First-principles data

When gaseous GaCl(NMe3)⁻ (doublet, anion of: chloro(trimethylamine)gallium) is calculated with ωB97X-D3(BJ) (remark: more diffuse functions might bind the anion more; the ion is at best metastable), the distance between the gallium and chlorine atoms is 2.459 Å, the distance between the gallium and nitrogen atoms is 2.589 Å and the angle between the Ga–Cl and Ga–N bonds is 84 degrees.